DFT results

* rhombohedral yttrium oxyfluoride, Nb_{Y} center: r²SCAN (remark: this charge state isn't settled) Q_Bader(Nb), q = -2 1.15 e, Q_Bader(Nb), q = -3 0.91 e